r2SCAN meta-GGA run on SnAlBa in P6₃/mmc, #194 finished: occupation n_5p per Sn atom = 3.4, band center ε_5p − E_F of occupied Sn states = -2.46 eV